| Formula | Space group | Functional | Result |
|---|---|---|---|
| Y5HfN5 | C2/m | DFT (r2SCAN) | phonon-limited resistivity at 300 K along the best direction in r2SCAN 31.36 μΩ cm |
| ScPtSi2 | Pnma | DFT (r2SCAN) | phonon-limited resistivity at 300 K along the best direction in r2SCAN 25.94 μΩ cm; ratio of the highest to the lowest resistivity by direction in r2SCAN 3.13; phonon-limited resistivity at 77 K by Ziman's formula in r2SCAN 5.91 μΩ cm; rise of the phonon-limited resistivity with temperature at 300 K in r2SCAN 0.381 % per K; Drude lifetime of the electrons at 300 K in r2SCAN 8.7 fs; plasma energy in r2SCAN 3.52 eV |
| Ho3P2S | Immm | DFT (r2SCAN) | phonon-limited resistivity at 300 K along the best direction in r2SCAN 13.78 μΩ cm |
| Zr2AlN | P63/mmc | DFT (r2SCAN) | phonon-limited resistivity at 300 K along the best direction in r2SCAN 22.50 μΩ cm; ratio of the highest to the lowest resistivity by direction in r2SCAN 1.34; phonon-limited resistivity at 77 K by Ziman's formula in r2SCAN 2.69 μΩ cm; rise of the phonon-limited resistivity with temperature at 300 K in r2SCAN 0.401 % per K; Drude lifetime of the electrons at 300 K in r2SCAN 11.9 fs; plasma energy in r2SCAN 4.08 eV |
| Hf2NbC3 | P-3m1 | DFT (r2SCAN) | phonon-limited resistivity at 300 K along the best direction in r2SCAN 26.19 μΩ cm |
| PtAg3 | Pm-3m | DFT (r2SCAN) | phonon-limited resistivity at 300 K along the best direction in r2SCAN 2.63 μΩ cm |
| Zr5Pb3Te | P6_3/mcm | DFT (r2SCAN) | phonon-limited resistivity at 300 K along the best direction in r2SCAN 44.04 μΩ cm |
| Ho2Sc3Se6 | C2/m | DFT (r2SCAN) | phonon-limited resistivity at 300 K along the best direction in r2SCAN 29.39 μΩ cm |